tetragonal Pt3Si2 (I4/mmm) by r²SCAN → formation enthalpy -0.35 eV/atom
TaGe2 (P6222) by r²SCAN → r2SCAN resistivity of a square wire of width 8 nm at 300 K 54.5 μΩ·cm